Simulation summary

## bilayer of α-In2Se3-type In2S3 (fourfold side up) on α-In2Se3-type In2S3 (fourfold side down) in AbBcA AcBbA stacking, at 2 GPa vertical pressure, sites listed from the bottom up, capitals for anions
HSE06-D3(BJ) on r²SCAN+rVV10 geometries results
remark: not checked against measurements; a layer's own planes slip at some shifts, so it may keep its form only by symmetry; sensitive to the layer spacing, which this method didn't relax
energy (enthalpy) relative to AbBcA BaCcB stacking: 261.13 meV per unit cell